With PBE+D3(BJ), we obtain for Al3B5Sb8 (space group P3m1) a formation enthalpy of 0.44 eV per atom.

With DFT-PBEsol, we obtain for MnFePt6 (space group P4/mmm) a formation enthalpy of -0.26 eV per atom.